{"formula": "CoMoCl6", "sg": "P1, No. 1", "xc": "r²SCAN+U+rVV10", "remark": "the magnetic order is undecided", "maximum local moment m_max [Bohr magnetons]": 2.65, "μ_0M_s [T]": 0.06, "E(lowest non-FM order) − E(FM) [meV per magnetic atom]": -11}
{"formula": "Hf2Os3Sb2", "sg": "R3m, No. 160", "xc": "DFT (PBE)", "E_f [eV atom⁻¹]": -0.26}